{"compound": "Ca2RuO5", "space_group": "P-1", "method": "r2SCAN meta-GGA", "formation energy [eV/atom]": -2.11}
{"compound": "Cu3SF", "space_group": "Pnma, orthorhombic", "method": "r²SCAN+rVV10", "magnetic moment [μB/atom]": 0.00}
{"compound": "Cu3Si", "space_group": "Pmmn, orthorhombic", "method": "r2SCAN meta-GGA", "formation energy [eV/atom]": -0.06, "observed": "Cu3Si (phase not stated): formation enthalpy = -13.6 kJ/mol, or -0.0352 eV/atom"}
{"compound": "ordered AuGa1.5Al0.5", "space_group": "C222_1, orthorhombic", "system": "(310) surface", "method": "r2SCAN meta-GGA", "surface energy [J/m2]": 0.98}